- rhombohedral Li₁₄Ba₂Pt₃ [R3̄m]: DFT (r2SCAN) formation energy from the elements -0.3 eV/atom
- Hg2SnSe4 [Pmn21]: DFT (r2SCAN) formation energy from the elements -0.3 eV/atom